crystal  system  theory  remark  energy of the saddle point relative to the starting site (without zero-point energy) [eV]
O diffusing outward at the Ru(10-10) surface  adsorbed oxygen at 10.1 atoms per nm² (7 per cell), only the most loosely bound atom below the surface, moving from its most favorable site between 2.15 and 4.3 Å deep to the most favorable one at most 2.15 Å deep  r2SCAN+rVV10 on rescaled rev-vdW-DF2 geometries  not checked against measurements; metastable, as a structure with another adatom moved lies lower; the saddle leads to a state with another adatom moved; not the effective barrier, as the route passes a lower minimum that would trap the atom  1.43
inward O transport at the CsCl-type RuSi(110) surface terminated by both Ru and Si  weakest-bound O_ads of 7 per cell (9.6 atoms nm⁻²), starting in the first 2.15 Å below the surface and ending 2.15–4.3 Å below it, both at minimum-energy sites, coadsorbates staying on the surface  rev-vdW-DF2  not checked against measurements; the layer reconstructs the surface, and other reconstructions may be lower; a whole plane shifted sideways, so it may depend on the slab's size; metastable, as a structure with another adatom moved lies lower; the saddle leads to a state with another adatom moved; not the effective barrier, as the route passes a lower minimum that would trap the atom  2.61
inward diffusion of B at the N-terminated ε-TaN(10-11) surface  1.2 B nm⁻², initial state: lowest-energy site ≤ 2.15 Å deep, final state: lowest-energy site 2.15–4.3 Å deep  r2SCAN+rVV10 on rescaled rev-vdW-DF2 geometries  not checked against measurements; metastable, as a structure with a displaced host atom lies over 1 eV lower; the saddle leads to a state with a displaced host atom; not the effective barrier, as the route passes a lower minimum that would trap the atom  3.17
near-surface outward diffusion of atomic O in the Si-terminated NbSi2(10-12) slab  least tightly bound of 5 adsorbed O per cell (4.9 per nm²), returning to its most stable surface site from its most stable site up to 2.15 Å below, with the others kept on the surface  r2SCAN+rVV10 on rescaled rev-vdW-DF2 geometries  not checked against measurements; a lower route may have been missed; the saddle leads to a state with another adatom moved; not the effective barrier, as the route passes a lower minimum that would trap the atom  0.41
near-surface outward diffusion of atomic S in the Si-terminated CoSi2(111) slab  2.0 S atoms/nm², from the most stable subsurface site within 2.58 Å of the surface to the most stable surface site  BEEF-vdW on rescaled rev-vdW-DF2 geometries  not checked against measurements; the thin clean slab is slightly more stable with its upper planes slid; metastable, as a structure with a displaced host atom lies over 1 eV lower; a lower route may have been missed; the saddle leads to a state with a displaced host atom; not the effective barrier, as the route passes a lower minimum that would trap the atom  0.09
S ingress at the Si-terminated (112) face of MoSi2 (tetragonal)  1.2 S nm⁻², initial state: lowest-energy site ≤ 2.15 Å deep, final state: lowest-energy site 2.15–4.3 Å deep  RPBE on rescaled rev-vdW-DF2 geometries  not checked against measurements; metastable, as a structure with a displaced host atom lies over 1 eV lower; the saddle leads to a state with a displaced host atom; not the effective barrier, as the route passes a lower minimum that would trap the atom  2.31
near-surface outward diffusion of atomic O in the Si-terminated NiSi2(111) slab  least tightly bound of 3 adsorbed O per cell (5.9 per nm²), returning to its most stable surface site from its most stable site up to 2.58 Å below, with the others kept on the surface  rev-vdW-DF2  not checked against measurements; the layer reconstructs the surface, and other reconstructions may be lower; a whole plane shifted sideways, so it may depend on the slab's size; the saddle leads to a state with a displaced host atom; not the effective barrier, as the route passes a lower minimum that would trap the atom  0.22
sulfur ingress at the (111) face of iridium  1.7 S nm⁻², initial state: lowest-energy site ≤ 2.15 Å deep, final state: lowest-energy site 2.15–4.3 Å deep  BEEF-vdW on rescaled rev-vdW-DF2 geometries  not checked against measurements; metastable, as a structure with a displaced host atom lies lower; the saddle leads to a state with a displaced host atom; not the effective barrier, as the route passes a lower minimum that would trap the atom  2.37